Relaxed structures from a DFT study of interstitial H in amorphous InGaZnO4

They can include metastable forms and reference structures, such as a clean host or a free molecule. Learned potentials proposed many of the starting structures, and made any amorphous part.

A periodic cell (Ga24HIn24O96Zn24, charge +1), relaxed in r2SCAN:
169
Lattice="12.8387 0 0 0 12.8387 0 0 0 12.8387" pbc="T T T"
O 2.438 6.068 0.205
O 12.604 9.374 0.167
In 12.651 12.605 0.158
In 6.541 12.237 0.286
O 6.682 3.834 0.504
O 9.794 6.574 0.462
O 9.89 9.736 0.537
O 7.059 10.027 0.468
Zn 3.095 10.547 0.497
Zn 11.349 2.78 0.553
In 0.855 7.688 0.648
In 8.451 8.234 0.62
In 1.612 2.375 0.844
Zn 9.337 11.597 0.839
Ga 5.23 2.792 0.883
O 5.437 1.016 1.087
O 4.922 6.3 1.058
O 2.783 8.55 1.059
O 1.519 11.646 1.308
O 4.765 11.201 1.444
O 12.582 1.55 1.544
Zn 8.432 3.608 1.479
O 11.165 11.955 1.534
Ga 3.399 5.19 1.644
Zn 11.567 10.015 1.703
O 10.46 4.049 2.05
Zn 10.879 6.03 1.986
O 7.88 12.241 2.003
O 1.904 4.014 2.138
Zn 4.22 0.002 2.228
O 12.75 6.708 2.289
O 2.635 1.203 2.402
O 4.571 3.713 2.454
In 6.239 10.005 2.477
O 7.621 8.284 2.563
Zn 6.094 6.818 2.733
O 7.58 5.311 2.832
Zn 11.675 0.424 2.945
O 7.551 2.386 2.87
Ga 3.091 8.164 2.908
Ga 1.706 12.418 2.958
O 2.847 6.314 3.092
Ga 8.261 0.732 3.222
O 4.885 8.475 3.18
O 11.291 9.382 3.52
O 10.113 1.411 3.599
In 0.782 5.242 3.593
O 10.086 6.768 3.594
Zn 9.311 8.524 3.632
O 1.684 9.091 3.573
In 2.987 2.813 3.679
Ga 10.625 3.222 3.683
In 6.305 3.865 3.695
Zn 12.791 8.165 3.8
O 3.193 11.915 4.011
O 0.314 12.734 4.056
Ga 8.762 5.726 4.199
O 12.333 3.637 4.258
O 5.378 5.764 4.358
O 6.141 10.545 4.477
O 9.348 4.032 4.791
O 8.273 12.66 4.811
O 4.386 1.948 4.929
O 2.326 4.369 4.86
Zn 2.303 10.293 4.932
Ga 3.574 5.784 4.96
O 0.101 6.68 5.014
Zn 5.08 8.988 5.159
O 8.931 9.576 5.187
Zn 4.232 0.008 5.414
O 3.455 7.527 5.492
In 10.923 10.105 5.509
Zn 9.819 0.723 5.665
Ga 7.213 11.416 5.667
O 6.675 3.805 5.773
O 8.179 6.42 5.824
O 10.977 12.098 5.858
O 0.705 10.403 6.049
Ga 8.421 3.353 6.247
In 0.134 12.416 6.192
In 12.597 3.204 6.282
O 3.737 10.018 6.316
In 6.147 6.085 6.44
O 5.934 12.699 6.386
O 10.748 2.357 6.492
In 4.771 3.062 6.638
O 6.159 8.21 6.607
Zn 8.124 8.588 6.603
O 0.765 1.476 6.682
O 4.218 5.078 6.711
Ga 12.741 6.53 6.78
O 8.424 1.604 6.943
O 2.913 12.698 7.011
O 11.462 8.963 7.139
O 0.677 4.81 7.153
Zn 9.337 6.048 7.403
In 3.058 8.169 7.38
O 7.558 10.599 7.38
Ga 6.84 0.893 7.597
O 0.969 7.756 7.701
Ga 3.306 11.101 7.745
O 8.715 4.239 7.849
O 11.238 5.992 7.755
Ga 0.253 9.755 7.844
Ga 2.105 1.247 7.912
O 3.096 2.752 7.86
O 5.995 2.427 8.177
Zn 6.059 9.508 8.188
O 12.606 11.56 8.239
In 2.373 4.627 8.33
O 8.876 7.747 8.272
In 10.021 2.239 8.451
O 6.228 5.969 8.634
O 2.173 9.913 8.58
O 3.019 6.497 8.804
Zn 10.583 8.672 8.879
O 4.792 11.35 8.857
O 4.55 8.552 8.997
O 11.943 3.12 9.095
O 7.218 0.156 9.245
Ga 11.778 4.964 9.201
In 7.022 3.937 9.305
O 10.201 0.363 9.412
Ga 4.739 6.725 9.443
In 8.213 11.219 9.411
O 1.415 0.76 9.536
Ga 0.932 7.549 9.637
Ga 11.418 11.828 9.571
O 0.562 5.732 9.713
O 12.544 8.97 9.664
O 10.09 10.472 9.713
H 4.758 10.976 9.757
O 7.132 9.448 10.02
Zn 5.55 0.127 10.14
O 8.712 2.676 10.056
In 8.05 7.405 10.161
O 2.258 3.688 10.342
Zn 3.267 9.41 10.375
O 10.654 5.199 10.628
O 3.999 1.075 10.657
In 0.208 2.145 10.662
O 5.441 3.801 10.707
O 7.819 5.345 10.789
Ga 2.482 0.024 10.925
O 10.041 8.022 10.864
Ga 3.869 2.937 10.956
O 1.887 8.178 11.093
O 4.553 6.41 11.215
Zn 0.688 9.952 11.277
O 12.11 11.382 11.275
In 9.449 1.158 11.354
Zn 9.231 4.126 11.36
O 2.467 11.073 11.356
O 5.737 11.467 11.364
In 1.247 5.109 11.641
Zn 10.803 9.763 11.631
Ga 6.192 9.586 11.695
O 11.506 1.247 11.793
Ga 10.841 6.63 11.784
O 7.027 7.63 12.029
O 4.438 9.094 11.973
O 8.465 12.359 12.048
O 1.446 0.933 12.142
In 6.156 5.443 12.146
O 12.595 6.509 12.2
O 0.226 3.47 12.369
Ga 3.841 7.434 12.639
O 9.45 2.833 12.77
O 3.603 3.143 12.823

A periodic cell (Ga24HIn24O96Zn24, charge +1), relaxed in HSE06:
169
Lattice="12.8387 0 0 0 12.8387 0 0 0 12.8387" pbc="T T T"
O 2.45 6.063 0.18
O 12.617 9.357 0.181
In 12.649 12.613 0.172
In 6.558 12.239 0.303
O 6.676 3.846 0.507
O 9.816 6.624 0.469
O 7.048 10.035 0.48
Zn 3.074 10.553 0.508
Zn 11.357 2.788 0.556
In 0.86 7.671 0.643
In 8.457 8.261 0.627
O 9.881 9.766 0.554
In 1.616 2.375 0.838
Ga 5.237 2.788 0.879
Zn 9.344 11.632 0.889
O 4.926 6.293 1.039
O 2.781 8.537 1.046
O 5.451 1.015 1.083
O 1.508 11.664 1.325
O 4.756 11.197 1.447
O 12.595 1.561 1.547
Zn 8.435 3.588 1.466
Ga 3.402 5.194 1.631
O 11.186 11.959 1.553
Zn 11.575 10.018 1.709
Zn 10.877 6.026 1.991
O 7.86 12.23 2.049
O 1.917 4.013 2.121
O 10.465 4.041 2.061
Zn 4.221 0.006 2.215
O 12.768 6.692 2.286
O 2.642 1.216 2.399
O 4.585 3.712 2.45
In 6.229 10.003 2.475
O 7.623 8.29 2.551
Zn 6.102 6.819 2.724
O 7.591 5.313 2.847
O 7.553 2.384 2.872
Ga 3.096 8.157 2.891
Zn 11.686 0.438 2.955
Ga 1.707 12.444 2.967
O 2.86 6.312 3.076
Ga 8.252 0.732 3.243
O 4.885 8.473 3.169
O 11.312 9.369 3.531
O 10.11 1.411 3.61
In 0.788 5.228 3.583
O 10.086 6.749 3.605
Zn 9.316 8.503 3.628
O 1.703 9.076 3.58
In 3.007 2.825 3.659
Ga 10.622 3.22 3.692
In 6.317 3.875 3.678
Zn 12.811 8.145 3.807
O 3.186 11.929 4.014
O 0.326 12.764 4.071
Ga 8.769 5.71 4.215
O 12.332 3.636 4.26
O 5.383 5.763 4.345
O 6.145 10.525 4.471
O 9.35 4.02 4.807
O 2.33 4.371 4.825
O 8.262 12.665 4.833
O 4.355 1.955 4.941
Ga 3.579 5.781 4.944
Zn 2.312 10.297 4.93
O 0.115 6.649 5.015
Zn 5.075 8.969 5.156
O 8.951 9.533 5.189
Zn 4.199 0.03 5.437
O 3.457 7.513 5.498
In 10.907 10.104 5.496
Zn 9.826 0.722 5.674
O 6.667 3.79 5.747
Ga 7.171 11.435 5.659
O 8.175 6.393 5.836
O 10.984 12.089 5.83
O 0.742 10.436 6.073
In 0.122 12.417 6.196
In 12.61 3.176 6.263
Ga 8.399 3.358 6.252
O 3.74 9.999 6.328
In 6.139 6.062 6.424
O 5.927 12.72 6.385
O 10.774 2.343 6.517
In 4.764 3.061 6.634
O 6.161 8.175 6.593
Zn 8.117 8.556 6.588
O 0.769 1.461 6.695
O 4.22 5.06 6.673
Ga 12.768 6.481 6.778
O 8.431 1.614 6.944
O 11.462 9.021 7.14
O 2.93 12.692 7.053
O 0.682 4.764 7.159
O 7.521 10.576 7.345
Zn 9.342 6.045 7.42
In 3.036 8.149 7.374
Ga 6.846 0.906 7.591
O 11.252 5.975 7.742
O 0.957 7.736 7.695
O 8.708 4.235 7.848
Ga 0.248 9.783 7.845
Ga 3.299 11.077 7.751
Ga 2.106 1.243 7.925
O 3.097 2.746 7.857
O 6.004 2.44 8.156
Zn 6.029 9.462 8.161
O 12.593 11.581 8.25
In 2.371 4.606 8.337
O 8.879 7.744 8.292
In 10.02 2.26 8.453
O 6.191 5.916 8.595
O 2.162 9.895 8.577
O 3.024 6.465 8.772
Zn 10.58 8.71 8.87
O 4.779 11.326 8.872
O 4.524 8.523 8.974
O 7.216 0.128 9.219
O 11.915 3.137 9.151
Ga 11.772 4.976 9.213
In 7.012 3.944 9.298
In 8.164 11.172 9.325
O 10.246 0.424 9.442
Ga 4.733 6.701 9.419
O 1.411 0.788 9.555
Ga 0.905 7.559 9.622
O 12.533 8.984 9.65
Ga 11.401 11.845 9.577
O 0.553 5.742 9.716
O 10.049 10.515 9.691
H 4.771 10.944 9.762
O 8.702 2.687 10.049
O 7.113 9.437 10.005
Zn 5.545 0.098 10.137
In 8.082 7.431 10.19
O 2.294 3.719 10.342
Zn 3.252 9.391 10.374
O 10.631 5.264 10.613
O 3.997 1.068 10.656
In 0.175 2.127 10.677
O 5.457 3.781 10.716
O 7.798 5.373 10.77
Ga 2.474 0.031 10.934
O 10.052 8.063 10.882
Ga 3.878 2.931 10.958
O 1.866 8.173 11.071
O 4.583 6.418 11.198
Zn 9.229 4.154 11.324
Zn 0.673 9.95 11.282
O 12.084 11.382 11.286
In 9.453 1.188 11.356
O 2.455 11.079 11.359
O 5.778 11.469 11.376
In 1.253 5.108 11.626
Zn 10.779 9.802 11.646
Ga 6.195 9.589 11.702
O 11.501 1.246 11.828
Ga 10.854 6.665 11.793
O 7.055 7.656 12.034
O 4.443 9.083 11.954
In 6.154 5.43 12.129
O 8.473 12.456 12.148
O 1.436 0.928 12.151
O 12.602 6.494 12.206
O 0.248 3.466 12.351
Ga 3.855 7.426 12.627
O 9.467 2.878 12.745
O 3.613 3.122 12.821

A periodic cell (Ga24HIn24O96Zn24, charge +1), relaxed in r2SCAN:
169
Lattice="12.8387 0 0 0 12.8387 0 0 0 12.8387" pbc="T T T"
O 3.616 3.21 0.014
O 2.431 6.068 0.186
O 12.609 9.367 0.167
In 12.669 12.603 0.174
In 6.552 12.189 0.282
O 6.69 3.818 0.479
O 9.808 6.534 0.454
O 7.069 9.996 0.476
Zn 3.062 10.534 0.514
Zn 11.373 2.779 0.576
In 0.851 7.674 0.648
In 8.481 8.192 0.639
O 9.902 9.713 0.555
In 1.62 2.372 0.836
Ga 5.25 2.777 0.888
Zn 9.378 11.57 0.862
O 5.44 0.988 1.032
O 4.913 6.284 1.039
O 2.778 8.541 1.06
O 1.515 11.635 1.321
O 4.784 11.187 1.393
Zn 8.427 3.616 1.484
O 12.607 1.544 1.572
Ga 3.401 5.159 1.613
O 11.191 11.945 1.556
Zn 11.596 10.004 1.716
O 7.925 12.281 1.942
O 10.49 4.028 2.046
Zn 10.907 6 1.973
O 1.908 3.999 2.138
Zn 4.236 12.82 2.203
O 12.765 6.688 2.288
O 2.668 1.197 2.38
O 4.593 3.693 2.457
In 6.22 9.951 2.469
O 7.618 8.247 2.565
Zn 6.088 6.78 2.722
O 7.535 2.366 2.845
O 7.581 5.283 2.809
Ga 3.084 8.132 2.909
Zn 11.688 0.415 2.979
Ga 1.722 12.434 2.953
O 2.86 6.284 3.078
Ga 8.268 0.73 3.218
O 4.878 8.437 3.176
O 11.309 9.368 3.521
O 10.111 1.399 3.606
In 0.8 5.224 3.598
O 10.093 6.748 3.563
Zn 9.327 8.5 3.628
O 1.682 9.069 3.567
In 3.003 2.806 3.669
Ga 10.639 3.207 3.684
In 6.318 3.838 3.71
Zn 12.79 8.143 3.807
O 3.211 11.888 3.975
O 0.359 12.775 4.072
Ga 8.765 5.713 4.174
O 12.336 3.635 4.278
O 5.392 5.737 4.362
O 6.094 10.546 4.444
O 9.331 4.014 4.749
O 8.224 12.646 4.8
O 4.397 1.928 4.911
O 2.349 4.355 4.859
Zn 2.281 10.288 4.916
Ga 3.592 5.765 4.963
O 0.114 6.66 5.015
Zn 5.073 8.968 5.161
O 8.95 9.564 5.154
Zn 4.209 12.832 5.392
O 3.438 7.507 5.491
In 10.923 10.123 5.498
Zn 9.776 0.695 5.685
Ga 7.144 11.406 5.67
O 6.709 3.774 5.783
O 8.201 6.4 5.802
O 11.004 12.131 5.765
O 0.673 10.39 6.034
Ga 8.478 3.328 6.249
In 0.152 12.42 6.195
In 12.549 3.237 6.318
O 3.719 10.022 6.311
In 6.184 6.042 6.441
O 5.886 12.712 6.397
O 10.671 2.432 6.486
In 4.81 3.011 6.632
O 6.159 8.147 6.566
Zn 8.133 8.621 6.591
O 4.248 5.034 6.719
O 0.665 1.498 6.756
Ga 12.779 6.486 6.781
O 2.769 12.678 6.909
O 8.423 1.57 6.959
O 0.745 4.797 7.15
O 11.403 9.013 7.167
O 7.467 10.552 7.321
Zn 9.358 6.048 7.376
In 3.026 8.188 7.368
Ga 6.851 0.846 7.618
O 11.255 5.898 7.69
O 0.931 7.76 7.707
Ga 3.228 11.12 7.711
O 3.123 2.714 7.842
Ga 0.208 9.758 7.843
Ga 2.076 1.252 7.89
O 8.702 4.241 7.852
O 6.006 2.397 8.197
Zn 6.161 9.409 8.163
O 12.551 11.559 8.235
In 2.464 4.627 8.293
O 8.88 7.732 8.254
In 10.013 2.255 8.467
O 2.124 9.906 8.556
O 6.255 6.015 8.652
O 3.057 6.525 8.764
Zn 10.493 8.771 8.889
O 4.562 8.645 8.975
O 4.428 11.64 9.027
O 11.951 3.12 9.099
Ga 11.784 4.962 9.2
O 7.19 0.139 9.268
In 7.022 3.928 9.303
Ga 4.756 6.792 9.425
O 10.284 0.446 9.473
O 1.451 0.757 9.539
Ga 0.878 7.579 9.645
H 4.785 10.941 9.592
Ga 11.378 11.822 9.586
O 0.554 5.757 9.7
O 12.493 8.994 9.683
O 10.005 10.522 9.809
O 7.129 9.329 10.038
In 8.07 11.274 9.994
Zn 5.504 0.184 10.137
O 8.704 2.679 10.075
In 8.058 7.341 10.145
O 2.289 3.721 10.315
Zn 3.253 9.462 10.365
O 10.639 5.207 10.607
In 0.205 2.12 10.658
O 5.432 3.832 10.693
O 4.015 1.109 10.797
O 7.813 5.324 10.798
Ga 2.507 0.02 10.923
O 10.015 8.021 10.879
Ga 3.869 2.973 10.985
O 1.884 8.201 11.069
O 4.566 6.458 11.194
O 6.035 11.418 11.24
Zn 0.687 9.969 11.28
O 12.117 11.396 11.285
In 9.494 1.192 11.378
Zn 9.232 4.13 11.376
O 2.463 11.077 11.392
In 1.248 5.114 11.61
Zn 10.827 9.749 11.646
Ga 6.204 9.448 11.728
Ga 10.842 6.629 11.769
O 11.529 1.267 11.856
O 4.426 9.112 11.974
O 8.545 12.306 11.986
O 1.454 0.929 12.139
In 6.137 5.435 12.141
O 7.036 7.59 12.065
O 12.595 6.513 12.182
O 0.247 3.469 12.352
Ga 3.821 7.436 12.627
O 9.456 2.837 12.784

A periodic cell (Ga24HIn24O96Zn24, charge +1), relaxed in HSE06:
169
Lattice="12.8387 0 0 0 12.8387 0 0 0 12.8387" pbc="T T T"
O 3.619 3.181 0.002
O 2.442 6.064 0.162
O 12.617 9.348 0.173
In 12.67 12.611 0.184
In 6.552 12.193 0.317
O 6.676 3.83 0.483
O 9.828 6.57 0.461
O 7.062 10.006 0.5
Zn 3.046 10.541 0.526
Zn 11.374 2.786 0.581
In 0.855 7.658 0.646
In 8.49 8.207 0.648
O 9.896 9.729 0.56
In 1.62 2.378 0.829
Ga 5.245 2.775 0.882
Zn 9.388 11.591 0.863
O 5.443 0.99 1.046
O 4.913 6.278 1.023
O 2.773 8.53 1.052
O 1.507 11.653 1.336
O 4.779 11.186 1.404
Zn 8.421 3.603 1.478
O 12.616 1.553 1.569
Ga 3.398 5.168 1.605
O 11.204 11.946 1.557
Zn 11.599 10.006 1.719
O 7.944 12.32 1.931
Zn 10.904 5.992 1.981
O 1.913 4.004 2.121
O 10.492 4.016 2.057
Zn 4.233 12.821 2.217
O 12.778 6.676 2.288
O 2.662 1.215 2.38
O 4.596 3.696 2.449
In 6.2 9.927 2.466
O 7.619 8.24 2.551
Zn 6.093 6.769 2.718
O 7.585 5.275 2.83
O 7.535 2.373 2.853
Ga 3.085 8.125 2.899
Zn 11.69 0.423 2.974
Ga 1.714 12.465 2.961
O 2.864 6.284 3.068
Ga 8.27 0.742 3.226
O 4.875 8.426 3.171
O 11.329 9.354 3.527
O 10.112 1.402 3.613
In 0.8 5.214 3.592
O 10.09 6.716 3.577
Zn 9.335 8.467 3.621
O 1.7 9.062 3.576
In 3.013 2.82 3.651
Ga 10.636 3.206 3.698
In 6.315 3.842 3.7
Zn 12.812 8.127 3.815
O 3.202 11.919 3.978
O 0.353 12.788 4.08
Ga 8.766 5.689 4.197
O 12.333 3.637 4.285
O 5.385 5.728 4.355
O 6.095 10.534 4.424
O 9.333 3.994 4.774
O 2.344 4.358 4.83
O 8.211 12.649 4.797
O 4.375 1.947 4.915
Zn 2.284 10.302 4.913
Ga 3.589 5.763 4.955
O 0.124 6.635 5.019
O 8.972 9.519 5.142
Zn 5.074 8.96 5.165
Zn 4.185 0.024 5.418
O 3.439 7.495 5.5
In 10.907 10.118 5.483
Zn 9.774 0.689 5.686
Ga 7.11 11.421 5.656
O 6.691 3.765 5.762
O 8.191 6.369 5.815
O 10.995 12.113 5.753
O 0.701 10.43 6.056
In 0.122 12.427 6.199
In 12.566 3.211 6.304
Ga 8.44 3.329 6.257
O 3.716 10.009 6.311
In 6.168 6.028 6.427
O 5.89 12.734 6.391
O 10.709 2.397 6.51
In 4.803 3.01 6.631
O 6.158 8.119 6.558
Zn 8.122 8.616 6.578
O 0.688 1.483 6.745
O 4.235 5.016 6.692
Ga 12.792 6.455 6.783
O 8.429 1.576 6.959
O 2.81 12.686 6.959
O 0.739 4.763 7.164
O 11.404 9.061 7.165
O 7.443 10.528 7.266
Zn 9.353 6.048 7.395
In 3.016 8.18 7.364
Ga 6.858 0.85 7.621
O 11.26 5.898 7.69
O 0.925 7.75 7.696
Ga 3.226 11.1 7.709
O 3.123 2.713 7.842
Ga 0.206 9.785 7.843
Ga 2.078 1.253 7.904
O 8.698 4.232 7.851
O 6.022 2.41 8.173
Zn 6.174 9.385 8.154
O 12.54 11.58 8.246
In 2.473 4.622 8.281
O 8.872 7.735 8.277
In 10.014 2.265 8.464
O 2.119 9.893 8.548
O 6.211 5.956 8.611
O 3.061 6.514 8.74
Zn 10.486 8.807 8.878
O 4.564 8.629 8.963
O 4.437 11.569 9.035
O 11.928 3.132 9.142
Ga 11.782 4.972 9.206
O 7.166 0.105 9.255
In 7.012 3.938 9.293
Ga 4.755 6.778 9.404
O 10.309 0.481 9.496
H 4.835 10.842 9.523
O 1.433 0.788 9.553
Ga 0.869 7.594 9.625
Ga 11.369 11.833 9.599
O 0.541 5.777 9.706
O 12.492 9.01 9.668
O 9.986 10.55 9.82
Zn 5.474 0.124 10.136
O 8.7 2.686 10.064
O 7.131 9.351 10.053
In 8.064 11.296 10.065
In 8.095 7.38 10.184
O 2.332 3.768 10.304
Zn 3.253 9.46 10.366
O 10.63 5.243 10.602
In 0.166 2.108 10.671
O 5.453 3.809 10.704
O 3.996 1.101 10.769
O 7.796 5.357 10.778
Ga 2.484 0.03 10.931
O 10.037 8.039 10.893
Ga 3.876 2.968 10.975
O 1.875 8.204 11.046
O 4.597 6.469 11.18
Zn 9.223 4.152 11.341
Zn 0.685 9.966 11.28
O 6.062 11.428 11.282
O 12.114 11.402 11.296
In 9.495 1.222 11.379
O 2.454 11.087 11.395
In 1.258 5.114 11.59
Ga 6.207 9.451 11.747
Zn 10.834 9.762 11.656
Ga 10.859 6.643 11.779
O 11.516 1.267 11.883
O 4.432 9.104 11.971
O 8.551 12.346 11.993
O 1.438 0.93 12.148
In 6.134 5.423 12.123
O 7.062 7.614 12.075
O 12.605 6.492 12.198
O 0.267 3.468 12.329
Ga 3.831 7.428 12.617
O 9.46 2.87 12.764
